DFT results

Compound; Symmetry; Case; Theory; Remark; Result; lab value
La2Au4Al3Si; P-4m2; -; HISS; -; density of states N(E) averaged over approximately EF ± 0.4 eV 0.386 states/eV per atom; -
PdAg2(001) surface; I4/mmm; film thickness 5.9 Å; GGA-PBEsol; doubtful; vacuum work function 4.4 eV; -
La2CuSi2; C2/m; -; GGA-PBEsol; -; lowest optical phonon frequency at Γ (imaginary shown as negative) 64.61 1/cm; -
NiCuSn2; Pmma; lithium substituting for nickel (LiNi), 1 in every 8 substituted; GAM; -; density of states N(E) averaged over approximately EF ± 0.4 eV 0.457 states/eV per atom; -
CoRu5Ni2Cu6; Amm2; -; GGA-PBEsol; -; average volume per atom 12 Å^3/atom; -
ScAl2Si2; P-3m1; manganese substituting for scandium (MnSc), Mn doping level: 16.7%; BEEF-vdW; -; "DOS spin polarization near EF -7.12 %; net spin magnetic moment per cell 4.07 μB; highest spin magnetic moment among all atomic sites 3.779 μB"; -
Sr3Mg2(101) surface; P4/mmm; film thickness 12.3 Å; AM05; -; calculated band gap 0.0 eV; -
Cs2MnCl6; Fm-3m; (110) surface, 10.7 Å film; WC; doubtful: it includes the strain energy of another functional's geometry; γ_surf 0.1 J/m^2; -
HfZrCS; P-3m1; bromine substituting for sulfur (BrS), 1 in every 8 substituted; GGA-PBEsol; -; density of states N(E) averaged over approximately EF ± 0.4 eV 0.246 states/eV per atom; -
TiPdNi4; F-43m; neutral Ti-on-Pd antisite, 24-atom cell, from the pure elements; r²SCAN; -; E_f -0.9 eV; -
PdPt3Ni4Sn8; I4mm; -; vdW-DF2; -; formation energy per atom -0.1 eV/atom; -
Cu8Sb; I4/mmm; -; PET-MAD-S 1.6 (machine-learned potential); -; "isotropic shear modulus μ (Hill approximation) 41.34 GPa; Young's modulus (Voigt–Reuss–Hill average) 111.0 GPa; elastic stiffness coefficient c11 186.3 GPa; elastic stiffness coefficient c12 71.63 GPa; elastic stiffness coefficient c13 96.95 GPa; elastic stiffness coefficient c33 158.5 GPa"; -
Zr5MnSb3; P6_3/mcm; titanium substituting for zirconium (TiZr) (8-fold site), 1 in every 20 substituted; MACE-MPA-0 (machine-learned potential); -; energy of substitution 0.3 eV; -
SrScCuSeTe2; Cmcm; -; GGA-PBEsol; -; Debye characteristic temperature from elastic data 260.8 K; -
Fe4Co4PtNi; Amm2; (010) surface, 5.4 Å film; HSE; -; "density of states N(E) averaged over approximately EF ± 0.2 eV 0.238 states/eV per atom; DOS spin polarization near EF -18.80 %; highest spin magnetic moment among all atomic sites 3.436 μB"; -
MgIn3Sn2(010) surface; Cmmm; film thickness 14.3 Å; HISS; doubtful; density of states N(E) averaged over approximately EF ± 0.2 eV 0.421 states/eV per atom; -
CeC3O6H3; R3m; neutral native carbon interstitial (C_i), 26-atom host supercell; GGA-PBEsol; -; maximum host-atom displacement Δr_max 1.492 angstrom; -
monoclinic Ga2S3; Cc; Ta substituting for Ga (site 2 of 2), 1 in 12; r²SCAN; -; energy of substitution 1.4 eV; -
chalcopyrite silver aluminum sulfide; I-42d; iron substituting for aluminum (FeAl), Fe doping level: 25%; r²SCAN+rVV10; -; "calculated largest spacing between adjacent energy levels near the Fermi level 0.706 eV; calculated HOMO-LUMO gap 0.706 eV"; undoped AgAlS2 (chalcopyrite, I-42d): band gap 3.13 eV
SbSeCl; C2/m; 2D slab, 4-layer-thick film; r²SCAN+D3(BJ)-ATM; -; ionisation energy 6.1 eV; -
TaNb2WSe8; Pmm2; neutral interstitial oxygen (O_i), relative to the pure elements, supercell of 24 atoms; r²SCAN+D3(BJ); -; E_f -1.4 eV; -
YBiO2Se; Cmcm; -; HSE; -; formation energy per atom -2.1 eV/atom; -
Sc3RuGa2Al3; P-62m; -; GGA-PBEsol; -; average volume per atom 17 Å^3/atom; -
RbAuCdS2; Pcca; (001) surface, 13.9 Å film; HSE; -; calculated band gap 1.2 eV; bulk RbAuCdS2 (orthorhombic): band gap 2.81 eV
TaNb2MoW12; Fmmm; -; r²SCAN; -; "density of states N(E) averaged over approximately EF ± 0.4 eV 0.400 states/eV per atom; excess enthalpy over a mechanical mixture of Pmmm NbMoW6 and Pmmm TaNbW6 -0.829 meV/atom"; -
B2PAs; Cm; +1.2% biaxial strain in the (10-10) plane ({211} of the parent cubic lattice); HSE; -; "calculated largest spacing between adjacent energy levels near the Fermi level 1.597 eV; calculated HOMO-LUMO gap 1.597 eV"; -
V4N2PAs; P-6m2; (11-20) surface, 7.5 Å film; r²SCAN; -; γ_surf 1.7 J/m^2; -
K2NiF4-type dicalcium silicate(100) surface; I4/mmm; film thickness 8.9 Å; SG4; -; calculated minimum direct band gap 3.255 eV; -
PtPd9Zn2; P4/mmm; neutral Pt-on-Zn antisite, 48-atom cell; HSEsol; -; density of states N(E) averaged over approximately EF ± 0.4 eV 0.822 states/eV per atom; -
SrAg2GaSn; Imm2; -; PET-OMAD-S (machine-learned potential); -; formation energy per atom -0.4 eV/atom; -
Hf2WSi2(100) surface; P4/mbm; film thickness 16.5 Å; HSE; -; density of states N(E) averaged over approximately EF ± 0.2 eV 0.472 states/eV per atom; -
Mg4PtCu(100) surface; I422; film thickness 6.4 Å; PET-OMat-S (machine-learned potential); -; γ_surf 1.1 J/m^2; -